Relaxed structures from a DFT study of Ga on Ge's site next to Ga on Ge's site in Ge (Fd-3m)

They can include metastable forms and reference structures, such as a clean host or a free molecule. Learned potentials proposed many of the starting structures, and made any amorphous part.

A periodic cell (Ga2Ge214, charge -2), relaxed in HSE06:
216
Lattice="-16.9712 0.0001 0 -0.0001 16.9732 0 0 0 -16.9735" pbc="T T T"
Ge -16.27 0.699 -16.272
Ge -10.605 0.709 -16.267
Ge -4.949 0.704 -16.266
Ge -13.438 3.537 -16.266
Ge -7.78 3.535 -16.267
Ge -2.12 3.539 -16.269
Ge -16.265 6.382 -16.267
Ge -10.608 6.367 -16.266
Ge -4.949 6.366 -16.276
Ge -13.452 9.195 -16.267
Ge -7.77 9.2 -16.272
Ge -2.089 9.21 -16.282
Ge -16.28 11.991 -16.282
Ge -10.61 12.022 -16.269
Ge -4.934 12.042 -16.27
Ge -2.14 14.836 -16.27
Ge -13.436 14.851 -16.276
Ge -7.775 14.851 -16.266
Ge -12.023 2.122 -14.853
Ge -6.362 2.121 -14.853
Ge -0.707 2.12 -14.854
Ge -14.856 4.957 -14.858
Ge -9.192 4.953 -14.852
Ge -3.536 4.954 -14.852
Ge -12.027 7.786 -14.858
Ge -6.36 7.781 -14.853
Ge -9.191 10.608 -14.854
Ge -3.532 10.589 -14.868
Ge -12.025 13.438 -14.852
Ge -6.364 13.428 -14.852
Ge -0.688 13.434 -14.868
Ge -14.851 16.262 -14.854
Ge -9.192 16.264 -14.853
Ge -3.526 16.265 -14.852
Ge -0.734 7.777 -14.85
Ge -14.848 10.635 -14.85
Ge -16.265 9.195 -13.454
Ge -2.12 12.021 -13.459
Ge -13.438 0.705 -13.44
Ge -7.777 0.706 -13.439
Ge -2.123 0.71 -13.435
Ge -16.264 3.537 -13.44
Ge -10.608 3.537 -13.439
Ge -4.949 3.537 -13.439
Ge -13.439 6.368 -13.44
Ge -7.776 6.368 -13.44
Ge -2.115 6.355 -13.428
Ge -10.608 9.194 -13.44
Ge -4.949 9.204 -13.438
Ge -13.426 12.016 -13.428
Ge -7.781 12.025 -13.434
Ge -4.948 14.85 -13.442
Ge -16.274 14.851 -13.438
Ge -10.608 14.85 -13.439
Ge -14.85 2.122 -12.025
Ge -9.192 2.121 -12.024
Ge -3.535 2.124 -12.021
Ge -0.708 4.944 -12.016
Ge -12.024 4.953 -12.025
Ge -6.363 4.952 -12.024
Ge -14.856 7.786 -12.029
Ge -9.192 7.78 -12.025
Ge -3.536 7.78 -12.026
Ge -12.014 10.61 -12.016
Ge -6.367 10.607 -12.02
Ge -0.708 10.609 -12.034
Ge -14.85 13.438 -12.027
Ge -9.195 13.437 -12.021
Ge -3.53 13.431 -12.031
Ge -12.023 16.265 -12.024
Ge -6.362 16.263 -12.025
Ge -0.705 16.269 -12.02
Ge -16.264 0.709 -10.607
Ge -10.607 0.706 -10.609
Ge -4.949 0.706 -10.609
Ge -13.437 3.537 -10.609
Ge -7.777 3.537 -10.609
Ge -2.121 3.534 -10.606
Ge -16.264 6.367 -10.609
Ge -10.608 6.366 -10.609
Ge -4.949 6.367 -10.609
Ge -13.438 9.194 -10.609
Ge -7.78 9.194 -10.607
Ge -2.12 9.197 -10.612
Ge -16.267 12.022 -10.612
Ge -10.605 12.023 -10.606
Ge -4.947 12.023 -10.61
Ge -2.122 14.849 -10.61
Ge -13.437 14.851 -10.609
Ge -7.777 14.851 -10.609
Ge -12.022 2.122 -9.194
Ge -6.363 2.121 -9.193
Ge -0.707 2.124 -9.197
Ge -3.535 4.949 -9.196
Ge -14.85 4.953 -9.194
Ge -9.192 4.952 -9.194
Ge -12.023 7.78 -9.194
Ge -6.362 7.781 -9.193
Ge -0.707 7.782 -9.193
Ge -14.852 10.608 -9.193
Ge -9.195 10.608 -9.197
Ge -3.533 10.61 -9.191
Ge -12.02 13.437 -9.196
Ge -6.362 13.437 -9.193
Ge -0.708 13.435 -9.191
Ge -14.851 16.264 -9.193
Ge -9.192 16.265 -9.193
Ge -3.536 16.264 -9.193
Ge -13.437 0.706 -7.778
Ge -7.776 0.705 -7.777
Ge -2.12 0.715 -7.787
Ge -16.264 3.535 -7.781
Ge -10.607 3.537 -7.778
Ge -4.949 3.537 -7.778
Ge -13.438 6.368 -7.777
Ge -7.777 6.366 -7.778
Ge -2.123 6.362 -7.782
Ge -16.27 9.2 -7.771
Ge -10.605 9.194 -7.781
Ge -4.949 9.194 -7.776
Ge -13.433 12.025 -7.782
Ge -7.786 12.022 -7.787
Ge -2.12 12.022 -7.769
Ge -4.944 14.846 -7.774
Ge -16.264 14.851 -7.776
Ge -10.607 14.851 -7.778
Ge -14.851 2.121 -6.363
Ge -9.192 2.121 -6.364
Ge -3.536 2.121 -6.363
Ge -0.705 4.948 -6.368
Ge -12.023 4.952 -6.364
Ge -6.362 4.953 -6.362
Ge -14.851 7.781 -6.361
Ge -9.192 7.781 -6.363
Ge -3.526 7.78 -6.364
Ge -12.018 10.607 -6.368
Ge -6.374 10.615 -6.375
Ge -14.85 13.428 -6.364
Ge -9.192 13.437 -6.363
Ge -12.023 16.264 -6.362
Ge -6.361 16.263 -6.362
Ge -0.714 16.276 -6.375
Ge -0.708 10.61 -6.344
Ge -3.534 13.436 -6.348
Ge -16.263 0.704 -4.95
Ge -16.274 6.366 -4.95
Ge -13.436 9.204 -4.95
Ge -7.775 9.194 -4.95
Ge -4.952 11.996 -4.953
Ge -2.095 14.854 -4.953
Ge -10.607 0.706 -4.95
Ge -4.944 0.701 -4.944
Ge -13.437 3.537 -4.949
Ge -7.777 3.537 -4.95
Ge -2.122 3.538 -4.948
Ge -10.608 6.367 -4.949
Ge -4.948 6.37 -4.949
Ge -2.14 9.198 -4.934
Ge -16.268 12.042 -4.934
Ge -10.608 12.023 -4.948
Ge -7.772 14.846 -4.944
Ge -13.44 14.85 -4.949
Ge -12.02 2.123 -3.536
Ge -6.362 2.121 -3.536
Ge -0.708 2.119 -3.534
Ge -9.194 4.949 -3.536
Ge -14.85 4.954 -3.537
Ge -3.53 4.959 -3.53
Ge -12.025 7.78 -3.537
Ge -6.364 7.78 -3.526
Ge -0.688 7.796 -3.532
Ge -14.866 10.589 -3.533
Ge -9.19 10.61 -3.534
Ge -3.52 10.641 -3.52
Ge -12.03 13.431 -3.53
Ge -6.347 13.436 -3.535
Ge -0.74 13.421 -3.52
Ge -3.534 16.25 -3.535
Ge -14.85 16.265 -3.527
Ge -9.192 16.264 -3.536
Ge -13.433 0.71 -2.123
Ge -7.786 0.715 -2.12
Ge -2.12 0.696 -2.121
Ge -16.267 3.54 -2.121
Ge -10.604 3.534 -2.122
Ge -4.947 3.538 -2.122
Ge -13.426 6.356 -2.115
Ge -7.781 6.362 -2.123
Ge -2.12 6.386 -2.12
Ge -16.28 9.21 -2.089
Ge -10.61 9.197 -2.12
Ge -4.934 9.198 -2.141
Ge -13.457 12.022 -2.12
Ge -7.767 12.022 -2.121
Ga -2.104 12.005 -2.103
Ge -16.268 14.835 -2.141
Ge -10.608 14.849 -2.122
Ge -4.952 14.854 -2.095
Ge -14.852 2.121 -0.707
Ge -9.195 2.124 -0.707
Ge -3.533 2.119 -0.708
Ge -12.014 4.944 -0.709
Ge -6.367 4.948 -0.706
Ge -0.708 4.962 -0.708
Ge -14.848 7.778 -0.734
Ge -9.191 7.782 -0.707
Ge -3.532 7.796 -0.688
Ge -12.032 10.61 -0.708
Ge -6.343 10.61 -0.709
Ga -0.725 10.627 -0.726
Ge -14.866 13.434 -0.688
Ge -9.19 13.435 -0.709
Ge -3.52 13.421 -0.74
Ge -0.709 16.245 -0.709
Ge -12.018 16.269 -0.706
Ge -6.374 16.276 -0.714

A periodic cell (Ga2Ge214, charge -1, net moment 1 μB), relaxed in HSE06:
216
Lattice="-16.9712 0.0001 0 -0.0001 16.9732 0 0 0 -16.9735" pbc="T T T"
Ge -16.26 0.694 -16.254
Ge -10.605 0.709 -16.266
Ge -13.442 3.533 -16.27
Ge -7.765 3.537 -16.265
Ge -16.275 6.354 -16.294
Ge -10.607 6.363 -16.267
Ge -4.963 6.369 -16.254
Ge -13.435 9.194 -16.269
Ge -7.785 9.201 -16.266
Ge -2.125 9.188 -16.27
Ge -16.266 12.023 -16.267
Ge -10.608 12.022 -16.266
Ge -4.949 12.025 -16.266
Ge -13.429 14.845 -16.266
Ge -7.779 14.851 -16.265
Ge -2.12 14.865 -16.265
Ge -4.928 0.729 -16.246
Ga -2.096 3.562 -16.24
Ge -12.023 2.122 -14.853
Ge -0.729 2.101 -14.873
Ge -14.87 4.941 -14.862
Ge -9.189 4.948 -14.855
Ge -3.557 4.929 -14.873
Ge -12.027 7.774 -14.854
Ge -6.373 7.788 -14.855
Ge -0.717 7.759 -14.862
Ge -14.855 10.603 -14.854
Ge -9.198 10.61 -14.851
Ge -3.536 10.606 -14.853
Ge -12.02 13.432 -14.851
Ge -0.71 13.441 -14.855
Ge -14.841 16.257 -14.855
Ge -6.368 2.11 -14.839
Ge -6.365 13.437 -14.849
Ge -9.193 16.265 -14.849
Ge -3.548 16.262 -14.839
Ge -13.435 0.704 -13.437
Ge -7.787 0.71 -13.429
Ge -2.109 0.694 -13.434
Ge -16.275 3.509 -13.448
Ge -10.607 3.536 -13.439
Ge -4.963 3.548 -13.434
Ge -13.447 6.356 -13.446
Ge -7.779 6.365 -13.437
Ge -2.149 6.354 -13.448
Ge -16.273 9.182 -13.446
Ge -10.611 9.191 -13.439
Ge -4.953 9.195 -13.437
Ge -13.439 12.019 -13.439
Ge -7.78 12.022 -13.436
Ge -2.122 12.023 -13.439
Ge -10.608 14.85 -13.436
Ge -4.947 14.843 -13.429
Ge -16.264 14.851 -13.437
Ge -14.849 2.12 -12.022
Ge -9.2 2.121 -12.016
Ge -3.537 2.121 -12.036
Ge -12.027 4.949 -12.028
Ge -6.373 4.948 -12.014
Ge -0.717 4.941 -12.044
Ge -14.856 7.774 -12.029
Ge -9.195 7.778 -12.025
Ge -3.537 7.78 -12.022
Ge -12.024 10.606 -12.024
Ge -6.365 10.609 -12.021
Ge -0.709 10.603 -12.028
Ge -14.851 13.435 -12.025
Ge -9.192 13.438 -12.021
Ge -3.536 13.43 -12.016
Ge -12.02 16.265 -12.021
Ge -6.365 16.266 -12.023
Ge -0.71 16.257 -12.014
Ge -16.263 0.704 -10.608
Ge -10.608 0.706 -10.604
Ge -4.947 0.71 -10.612
Ge -13.435 3.534 -10.608
Ge -7.785 3.537 -10.602
Ge -2.125 3.533 -10.615
Ge -16.273 6.356 -10.62
Ge -10.611 6.364 -10.612
Ge -4.953 6.366 -10.608
Ge -13.439 9.19 -10.612
Ge -7.78 9.193 -10.609
Ge -2.124 9.194 -10.608
Ge -16.265 12.019 -10.612
Ge -10.608 12.022 -10.609
Ge -4.951 12.021 -10.604
Ge -13.436 14.85 -10.609
Ge -2.121 14.845 -10.602
Ge -7.777 14.853 -10.606
Ge -12.02 2.121 -9.193
Ge -6.363 2.122 -9.194
Ge -0.709 2.122 -9.196
Ge -14.855 4.949 -9.2
Ge -3.536 4.949 -9.196
Ge -9.198 4.952 -9.193
Ge -12.024 7.778 -9.196
Ge -6.365 7.781 -9.193
Ge -0.709 7.774 -9.2
Ge -14.851 10.606 -9.196
Ge -9.193 10.609 -9.193
Ge -3.537 10.609 -9.193
Ge -12.021 13.437 -9.193
Ge -6.363 13.44 -9.19
Ge -0.706 13.432 -9.193
Ge -14.848 16.265 -9.193
Ge -9.19 16.267 -9.19
Ge -3.535 16.268 -9.194
Ge -13.431 0.706 -7.781
Ge -7.773 0.709 -7.774
Ge -2.121 0.709 -7.777
Ge -16.266 3.536 -7.78
Ge -10.608 3.537 -7.781
Ge -4.949 3.536 -7.777
Ge -13.439 6.364 -7.784
Ge -7.78 6.366 -7.78
Ge -2.122 6.363 -7.78
Ge -16.265 9.191 -7.784
Ge -10.608 9.194 -7.78
Ge -4.951 9.199 -7.781
Ge -13.436 12.022 -7.78
Ge -7.777 12.025 -7.777
Ge -2.121 12.022 -7.781
Ge -16.263 14.85 -7.781
Ge -10.605 14.853 -7.777
Ge -4.948 14.857 -7.774
Ge -14.843 2.121 -6.372
Ge -9.193 2.124 -6.366
Ge -3.532 2.125 -6.359
Ge -0.71 4.948 -6.361
Ge -12.02 4.952 -6.37
Ge -6.365 4.953 -6.366
Ge -14.851 7.778 -6.368
Ge -9.192 7.781 -6.365
Ge -3.536 7.786 -6.372
Ge -12.021 10.609 -6.365
Ge -6.363 10.613 -6.362
Ge -0.706 10.61 -6.37
Ge -14.848 13.438 -6.365
Ge -9.189 13.441 -6.361
Ge -3.533 13.437 -6.366
Ge -12.017 16.267 -6.362
Ge -6.356 16.275 -6.353
Ge -0.704 16.265 -6.366
Ge -16.255 0.71 -4.96
Ge -13.429 3.537 -4.958
Ge -7.779 3.537 -4.952
Ge -16.264 6.365 -4.951
Ge -10.608 6.366 -4.953
Ge -4.947 6.374 -4.96
Ge -13.436 9.193 -4.952
Ge -2.121 9.201 -4.958
Ge -16.263 12.022 -4.953
Ge -2.12 14.851 -4.952
Ge -10.602 0.709 -4.946
Ge -4.94 0.717 -4.93
Ge -2.12 3.537 -4.937
Ge -7.777 9.196 -4.949
Ge -10.605 12.025 -4.95
Ge -4.948 12.028 -4.946
Ge -13.433 14.853 -4.949
Ge -7.773 14.857 -4.945
Ge -12.021 2.122 -3.535
Ge -6.353 2.149 -3.525
Ge -0.694 2.11 -3.54
Ge -14.841 4.948 -3.545
Ge -9.193 4.954 -3.537
Ge -3.548 4.964 -3.54
Ge -12.02 7.781 -3.537
Ge -6.365 7.78 -3.537
Ge -0.71 7.788 -3.545
Ge -14.848 10.609 -3.537
Ge -9.189 10.613 -3.535
Ge -3.535 10.608 -3.535
Ge -12.017 13.441 -3.535
Ge -6.356 13.449 -3.528
Ge -0.704 13.436 -3.537
Ge -14.85 16.266 -3.537
Ge -9.181 16.275 -3.528
Ge -3.509 16.277 -3.525
Ge -13.439 0.71 -2.119
Ge -7.758 0.717 -2.112
Ge -2.1 0.729 -2.1
Ge -16.26 3.548 -2.135
Ge -10.605 3.536 -2.12
Ge -4.928 3.557 -2.1
Ge -13.435 6.366 -2.125
Ge -7.787 6.374 -2.119
Ge -2.109 6.369 -2.135
Ge -16.263 9.195 -2.125
Ge -10.608 9.199 -2.123
Ge -4.947 9.19 -2.119
Ge -13.431 12.021 -2.123
Ge -7.773 12.028 -2.12
Ge -2.121 12.025 -2.12
Ge -16.255 14.843 -2.119
Ge -10.602 14.857 -2.12
Ge -4.94 14.872 -2.112
Ge -14.863 2.121 -0.708
Ge -9.186 2.125 -0.704
Ga -3.561 2.096 -0.733
Ge -12.024 4.949 -0.707
Ge -0.729 4.929 -0.728
Ge -6.368 4.964 -0.719
Ge -14.849 7.78 -0.709
Ge -9.2 7.786 -0.708
Ge -3.537 7.766 -0.708
Ge -12.02 10.609 -0.708
Ge -6.363 10.608 -0.707
Ge -0.709 10.606 -0.707
Ge -14.843 13.43 -0.708
Ge -9.193 13.437 -0.705
Ge -3.532 13.443 -0.704
Ge -12.021 16.268 -0.707
Ge -6.354 16.277 -0.68
Ge -0.694 16.262 -0.72

A periodic cell (Ga2Ge214, net moment 0.5 μB), relaxed in HSE06:
216
Lattice="-16.9712 0.0001 0 -0.0001 16.9732 0 0 0 -16.9735" pbc="T T T"
Ge -16.258 0.693 -16.252
Ge -10.605 0.708 -16.266
Ge -13.44 3.531 -16.27
Ge -7.764 3.537 -16.266
Ge -16.274 6.355 -16.29
Ge -10.606 6.363 -16.267
Ge -4.963 6.369 -16.254
Ge -13.435 9.194 -16.267
Ge -7.786 9.2 -16.266
Ge -2.126 9.189 -16.271
Ge -16.265 12.022 -16.267
Ge -10.608 12.021 -16.264
Ge -4.949 12.024 -16.266
Ge -13.428 14.844 -16.265
Ge -7.779 14.85 -16.262
Ge -2.119 14.864 -16.264
Ge -4.924 0.73 -16.245
Ga -2.099 3.553 -16.245
Ge -12.024 2.122 -14.853
Ge -0.731 2.102 -14.876
Ge -14.871 4.939 -14.863
Ge -9.189 4.949 -14.855
Ge -3.557 4.928 -14.878
Ge -12.027 7.774 -14.855
Ge -6.375 7.79 -14.854
Ge -0.719 7.76 -14.863
Ge -14.855 10.603 -14.855
Ge -9.198 10.61 -14.851
Ge -3.536 10.607 -14.853
Ge -12.02 13.432 -14.851
Ge -0.709 13.44 -14.854
Ge -14.84 16.256 -14.854
Ge -6.369 2.11 -14.841
Ge -6.365 13.436 -14.849
Ge -9.194 16.266 -14.85
Ge -3.548 16.261 -14.839
Ge -13.434 0.704 -13.436
Ge -7.787 0.708 -13.428
Ge -2.107 0.693 -13.432
Ge -16.273 3.51 -13.446
Ge -10.606 3.535 -13.44
Ge -4.961 3.547 -13.433
Ge -13.446 6.356 -13.446
Ge -7.778 6.364 -13.437
Ge -2.145 6.354 -13.447
Ge -16.272 9.183 -13.445
Ge -10.611 9.19 -13.438
Ge -4.953 9.195 -13.437
Ge -13.438 12.018 -13.438
Ge -7.781 12.021 -13.435
Ge -2.122 12.022 -13.439
Ge -10.608 14.849 -13.435
Ge -4.948 14.841 -13.427
Ge -16.263 14.851 -13.436
Ge -14.849 2.118 -12.022
Ge -9.199 2.122 -12.017
Ge -3.537 2.12 -12.037
Ge -12.027 4.948 -12.029
Ge -6.374 4.949 -12.014
Ge -0.719 4.939 -12.044
Ge -14.857 7.773 -12.03
Ge -9.196 7.778 -12.025
Ge -3.54 7.78 -12.023
Ge -12.024 10.606 -12.025
Ge -6.366 10.61 -12.021
Ge -0.71 10.603 -12.028
Ge -14.851 13.434 -12.024
Ge -9.192 13.438 -12.022
Ge -3.536 13.431 -12.016
Ge -12.02 16.265 -12.021
Ge -6.364 16.266 -12.023
Ge -0.709 16.256 -12.013
Ge -16.263 0.704 -10.607
Ge -10.608 0.706 -10.603
Ge -4.947 0.709 -10.612
Ge -13.435 3.534 -10.608
Ge -7.785 3.535 -10.602
Ge -2.125 3.531 -10.613
Ge -16.272 6.356 -10.619
Ge -10.611 6.363 -10.612
Ge -4.952 6.365 -10.607
Ge -13.439 9.19 -10.612
Ge -7.78 9.192 -10.609
Ge -2.122 9.194 -10.608
Ge -16.265 12.018 -10.611
Ge -10.607 12.022 -10.608
Ge -4.951 12.021 -10.603
Ge -13.436 14.85 -10.609
Ge -2.121 14.844 -10.601
Ge -7.777 14.853 -10.605
Ge -12.02 2.12 -9.193
Ge -6.362 2.123 -9.195
Ge -0.708 2.121 -9.196
Ge -14.856 4.948 -9.2
Ge -3.536 4.95 -9.196
Ge -9.198 4.952 -9.193
Ge -12.024 7.778 -9.197
Ge -6.366 7.782 -9.193
Ge -0.711 7.774 -9.2
Ge -14.852 10.606 -9.197
Ge -9.193 10.609 -9.194
Ge -3.538 10.61 -9.193
Ge -12.021 13.438 -9.194
Ge -6.363 13.441 -9.19
Ge -0.707 13.432 -9.193
Ge -14.848 16.265 -9.193
Ge -9.189 16.268 -9.19
Ge -3.535 16.268 -9.195
Ge -13.43 0.706 -7.78
Ge -7.772 0.71 -7.774
Ge -2.121 0.708 -7.778
Ge -16.266 3.535 -7.779
Ge -10.608 3.537 -7.78
Ge -4.949 3.536 -7.777
Ge -13.439 6.363 -7.784
Ge -7.78 6.366 -7.781
Ge -2.122 6.363 -7.779
Ge -16.265 9.19 -7.784
Ge -10.607 9.193 -7.78
Ge -4.951 9.198 -7.781
Ge -13.435 12.022 -7.78
Ge -7.776 12.025 -7.777
Ge -2.119 12.021 -7.78
Ge -16.262 14.849 -7.781
Ge -10.604 14.853 -7.776
Ge -4.946 14.857 -7.774
Ge -14.843 2.122 -6.372
Ge -9.193 2.124 -6.366
Ge -3.532 2.126 -6.36
Ge -0.71 4.948 -6.362
Ge -12.02 4.952 -6.37
Ge -6.365 4.954 -6.367
Ge -14.852 7.778 -6.368
Ge -9.193 7.781 -6.365
Ge -3.537 7.787 -6.372
Ge -12.021 10.609 -6.366
Ge -6.364 10.613 -6.362
Ge -0.707 10.61 -6.37
Ge -14.849 13.439 -6.365
Ge -9.19 13.441 -6.362
Ge -3.535 13.437 -6.366
Ge -12.017 16.268 -6.362
Ge -6.356 16.275 -6.355
Ge -0.705 16.266 -6.367
Ge -16.254 0.708 -4.96
Ge -13.429 3.536 -4.957
Ge -7.779 3.54 -4.951
Ge -16.264 6.365 -4.95
Ge -10.608 6.366 -4.953
Ge -4.948 6.375 -4.961
Ge -13.436 9.193 -4.952
Ge -2.121 9.2 -4.958
Ge -16.262 12.021 -4.953
Ge -2.117 14.85 -4.951
Ge -10.601 0.71 -4.945
Ge -4.939 0.718 -4.93
Ge -2.12 3.537 -4.936
Ge -7.777 9.197 -4.949
Ge -10.604 12.025 -4.949
Ge -4.947 12.028 -4.945
Ge -13.432 14.853 -4.949
Ge -7.771 14.858 -4.943
Ge -12.022 2.123 -3.534
Ge -6.356 2.147 -3.528
Ge -0.696 2.11 -3.541
Ge -14.841 4.95 -3.546
Ge -9.194 4.954 -3.537
Ge -3.55 4.964 -3.542
Ge -12.02 7.782 -3.538
Ge -6.365 7.78 -3.537
Ge -0.709 7.79 -3.547
Ge -14.848 10.61 -3.538
Ge -9.19 10.613 -3.536
Ge -3.535 10.608 -3.535
Ge -12.017 13.441 -3.535
Ge -6.357 13.448 -3.529
Ge -0.705 13.436 -3.537
Ge -14.85 16.267 -3.536
Ge -9.182 16.275 -3.528
Ge -3.512 16.276 -3.526
Ge -13.439 0.709 -2.119
Ge -7.757 0.718 -2.11
Ge -2.1 0.73 -2.096
Ge -16.26 3.548 -2.133
Ge -10.605 3.536 -2.12
Ge -4.926 3.556 -2.098
Ge -13.434 6.365 -2.124
Ge -7.788 6.375 -2.12
Ge -2.109 6.369 -2.135
Ge -16.263 9.195 -2.124
Ge -10.608 9.199 -2.122
Ge -4.948 9.19 -2.12
Ge -13.43 12.021 -2.122
Ge -7.773 12.028 -2.119
Ge -2.121 12.024 -2.121
Ge -16.254 14.841 -2.12
Ge -10.601 14.857 -2.118
Ge -4.939 14.871 -2.11
Ge -14.864 2.12 -0.708
Ge -9.188 2.126 -0.703
Ga -3.558 2.104 -0.729
Ge -12.023 4.95 -0.708
Ge -0.733 4.928 -0.728
Ge -6.37 4.964 -0.722
Ge -14.849 7.781 -0.712
Ge -9.2 7.787 -0.708
Ge -3.538 7.767 -0.71
Ge -12.02 10.61 -0.71
Ge -6.363 10.609 -0.707
Ge -0.708 10.607 -0.708
Ge -14.843 13.431 -0.708
Ge -9.193 13.437 -0.707
Ge -3.532 13.442 -0.703
Ge -12.022 16.268 -0.706
Ge -6.354 16.276 -0.683
Ge -0.695 16.261 -0.72
